Formula	Symmetry	System	Theory	Remark	Result
Sn2GeSiO8	Imm2	W substituting for Sn (site 2 of 2), 1 in 8	HSE06 hybrid DFT	-	calculated widest gap near the Fermi level 1.541 eV; calculated gap between filled and empty levels 0.867 eV; net spin moment of the cell 2 μB; largest spin moment on one atom 1.037 μB
SiCl2 (silicon dichloride)	No. 62	Bi_Si center, 1 out of 8	HISS	doubtful	calculated widest gap near the Fermi level 2.788 eV; net spin moment of the cell 0.000 μB; largest spin moment on one atom 0.027 μB
Y3NiAlS7	P63	As substituting for S (site 3 of 3), 1 in 14	r2SCAN0	doubtful	calculated widest gap near the Fermi level 2.250 eV
Ga4In4Se7Te	No. 6	O_i^0 center, 32-atom simulation cell	optB86b-vdW	-	calculated widest gap near the Fermi level 0.549 eV; calculated gap between filled and empty levels 0.549 eV
Ga2InP2As	No. 25	Si_As center (next to 4 Ga), 1 out of 4	HSE06 hybrid DFT	-	calculated widest gap near the Fermi level 1.285 eV; calculated gap between filled and empty levels 0.000 eV
Mg3Zn5S5Se3	Pm	As substituting for Se (site 3 of 3), 1 in 6	LMBJ	doubtful: the moment doesn't fit the electron count, so bands are partly filled on this k-mesh	calculated widest gap near the Fermi level 2.364 eV; calculated gap between filled and empty levels 0.000 eV
Ga4BAs3Sb2	Cm	neutral Ga vacancy (site 2 of 4), 30-atom cell	r2SCAN meta-GGA	-	calculated widest gap near the Fermi level 0.528 eV; calculated gap between filled and empty levels 0.000 eV
FeC6N6H8O2	No. 12	S_N center (next to 2 C), 1 out of 12	HSE06 hybrid DFT	doubtful	calculated widest gap near the Fermi level 1.588 eV